formula & space group & case & method & E$_{ads}$(H) from the RPA [eV] \\
\hline
InMg$_{2}$AgTe$_{4}$ & I-42m, tetragonal & (0 0 1)-oriented surface, sites: 1 & the study of adsorption in the RPA (on RPBE's orbitals and r²SCAN+rVV10's structures) & 1.44 \\